{"compound": "pristine AlN (10-10) facet", "system": "C atom (bonded to 3 C and Ru; one of 2 alike) of intact adsorbed Ru(EtCp)2, surface coverage 0.59 nm⁻²", "method": "r²SCAN ΔSCF on r²SCAN+rVV10 geometries", "remark": "not checked against measurements; partly dissociated, with a bond stretched by over 18%", "core-level C 1s binding-energy shift (relative to C bonded to 3 C and Ru in gaseous Ru(EtCp)2) [eV]": -0.41, "initial-state part of the C 1s shift (relative to C bonded to 3 C and Ru in gaseous Ru(EtCp)2) [eV]": 0.62, "final-state (screening) part of the C 1s shift (relative to C bonded to 3 C and Ru in gaseous Ru(EtCp)2) [eV]": -1.03}
{"compound": "OH-terminated α-cristobalite SiO2(101) with 4.9 single Si-OH groups per nm²", "system": "band of the O-H stretch of hydrogen-bonded OH bonded to Si (2 modes per cell) at the reacting site after the step O-MoCl4* + N2H4 → O-MoCl3(NHNH2)* + HCl (earlier: MoCl5 binds at O-H and loses Cl as HCl), A_cell = 1.6 nm²", "method": "GGA-PBEsol", "remark": "such values missed their lab check in r2SCAN+rVV10; the product may have lower forms", "harmonic wavenumber (intensity-weighted mean) [cm-1]": 3368}
{"compound": "solid Bi2(Et)4Te", "system": "molecular crystal structure, sp. gr. P43212, primitive cell containing 4 f.u.", "method": "rev-vdW-DF2", "remark": "this method missed its lab check on differences between like compounds; melting and decomposition are ignored; this method overstates metal-organics' vapor pressures, on average over tenfold; a very soft mode may overstate the entropy and pressure; this functional's sublimation energies depend on the pseudopotentials", "log10 of the vapor pressure in Pa (25 °C)": -5.3, "log10 of the vapor pressure in Pa (100 °C)": -0.5, "log10 of the vapor pressure in Pa (150 °C)": 1.7, "log10 of the vapor pressure in Pa (200 °C)": 3.4, "sublimation temperature at a vapor pressure of 1 Torr [K]": 435}
{"compound": "the aqueous cleavage of the Si-Si bond of Si(OH)3-SiH(SiH3)2 (a cluster model of silicon) by HF2⁻", "system": "3 further explicit waters, etchant at 1 mol/L, associative path", "method": "PBE0-D3(BJ)/SMD//B3LYP-D4", "remark": "this method missed its lab check; the change with temperature is unreliable", "log10 of the Eyring rate per bond in s⁻¹ (80 °C, 1 mol/L of etchant)": 3.8}